formula & space group & case & functional & photon energy ħω_max at the maximum of the defect emission band [eV] & classical capture barrier [eV] \\
\hline
HfZrN₂IBr & Pm, monoclinic & carbon on the nitrogen site & r2SCAN+rVV10, against HSE06's band edges & 1.92 & 2.82 \\